First-principles data

When Y<sub>6</sub>SbAs<sub>2</sub>S<sub>3</sub> in C2/m is calculated with r²SCAN, the bulk modulus is 83 GPa.
We ran r²SCAN on SrPtN in P42/mmc and found that its bulk modulus is 108 GPa.
We ran r²SCAN+rVV10 on CdSn<sub>2</sub>As<sub>2</sub> in R-3m and found that its bulk modulus is 59 GPa.
When Na<sub>4</sub>Cd<sub>2</sub>Si<sub>3</sub>O<sub>10</sub> in C2/c is calculated with r²SCAN, the bulk modulus is 77 GPa.
When La<sub>2</sub>SbO<sub>5</sub>F in P2<sub>1</sub>/c is calculated with r²SCAN, the bulk modulus is 145 GPa.
When Nd<sub>2</sub>Be<sub>2</sub>SiO<sub>7</sub> in P-42<sub>1</sub>m is calculated with r²SCAN, the bulk modulus is 166 GPa.
We ran r²SCAN on AgGeO(AsO<sub>4</sub>) in C2/c and found that its bulk modulus is 133 GPa.
When MnPt5 in Cmmm is calculated with r²SCAN, the bulk modulus is 239 GPa.
We ran r²SCAN on Ti<sub>2</sub>Ge<sub>3</sub> in Cmce and found that its bulk modulus is 117 GPa.
When CoGaAl<sub>2</sub> in Cmcm is calculated with r²SCAN, the bulk modulus is 120 GPa.
We ran r²SCAN+rVV10 on AgC<sub>4</sub>NH<sub>3</sub>I in P-1 and found that its bulk modulus is 15 GPa.
When CaNi<sub>4</sub>As<sub>3</sub> in P4/mmm is calculated with r²SCAN, the bulk modulus is 111 GPa.
When YFe<sub>3</sub> in R-3m is calculated with r²SCAN, the bulk modulus is 109 GPa.
We ran r²SCAN on Y2GaSi in Amm2 and found that its bulk modulus is 82 GPa.
We ran r²SCAN on SrZn2GaSi in I4mm and found that its bulk modulus is 67 GPa.
We ran r²SCAN on ScMn<sub>2</sub>Ge<sub>2</sub> in I4/mmm and found that its bulk modulus is 80 GPa.
We ran r²SCAN on ZrRh3B in Pm-3m and found that its bulk modulus is 236 GPa.
When AgSb5O13 in Cmcm is calculated with r²SCAN, the bulk modulus is 134 GPa.
We ran r²SCAN+rVV10 on CrHf<sub>3</sub>Se<sub>8</sub> in R-3m and found that its bulk modulus is 34 GPa.
We ran r²SCAN on Sr<sub>2</sub>ZrPd<sub>3</sub>Sb<sub>4</sub> in P-4m2 and found that its bulk modulus is 79 GPa.
When Ba<sub>2</sub>Au<sub>2</sub>AsP in P-6m2 is calculated with r²SCAN+rVV10, the bulk modulus is 64 GPa.
We ran r²SCAN on monoclinic BiAl(BO3)2 in C2, No. 5 and found that its bulk modulus is 30 GPa.
We ran r²SCAN+U on BaV4O9 in P2/c and found that its bulk modulus is 89 GPa.
We ran r²SCAN on Y3ScGe2C in Immm and found that its bulk modulus is 86 GPa.
When MgPd<sub>4</sub>Pt<sub>4</sub> in I4/mmm is calculated with r²SCAN, the bulk modulus is 202 GPa.
When CaY3Rh8 in R3m is calculated with r²SCAN, the bulk modulus is 159 GPa.
We ran r²SCAN on Mg<sub>2</sub>Cu<sub>2</sub>Ga in Immm and found that its bulk modulus is 80 GPa.
When K<sub>2</sub>Mg(CO<sub>3</sub>)<sub>2</sub>·4H<sub>2</sub>O in P2<sub>1</sub>/c is calculated with r²SCAN+rVV10, the bulk modulus is 34 GPa.
When Y<sub>4</sub>IrAg in F-43m is calculated with r²SCAN, the bulk modulus is 64 GPa.
We ran r²SCAN+rVV10 on Ni2PdTe6 in P-31m and found that its bulk modulus is 58 GPa.
We ran r²SCAN on Ti<sub>2</sub>In in I4/mmm and found that its bulk modulus is 106 GPa.
When MgSnF<sub>6</sub> (magnesium hexafluorostannate) in Fm-3m is calculated with r²SCAN, the bulk modulus is 82 GPa.